DFT results

Task: estimate the HSE06 on r2SCAN geometries result for zinc-blende SiC (3C, F-43m) with 3.12% Ga substitution on the C sublattice (1.5×10²¹ dopants/cm³) (periodically repeated neutral dopants, lattice constants fixed at the undoped r2SCAN values, no SOC) (remark: not checked against measurements; the valence band edge is ill-defined).
Answer: calculated mean energy of the lowest majority-spin Ga p level in the gap (above the valence band edge) 0.430 eV, calculated bottom of the lowest majority-spin Ga p level in the gap (above the valence band edge) 0.430 eV, calculated top of the lowest majority-spin Ga p level in the gap (above the valence band edge) 0.430 eV, filling of the lowest majority-spin Ga p level in the gap 100 % and share on Ga of the lowest majority-spin Ga p level in the gap 32 %